Computed values

Formula & Symmetry & Theory & Formation energy [eV per atom] \\
\hline
PbPuTiO6 & #163 & r2SCAN & -2.53 \\